Simulation summary

Calculations on the post-reactive complex in the gas-phase abstraction reaction of CrO2Cl2 with SiCl3 to give CrO2Cl and SiCl4 (doublet spin state) with ωB97X-D3(BJ) yield a Cr–Cl distance (bond broken in the reaction) of 2.38 Å, a Mayer bond index of the Cr-Cl bond that the reaction cleaves of 0.46, a Si–Cl distance (bond formed in the reaction) of 2.10 Å and a Mayer bond order (MBO) of the Si–Cl bond created during the reaction of 0.96.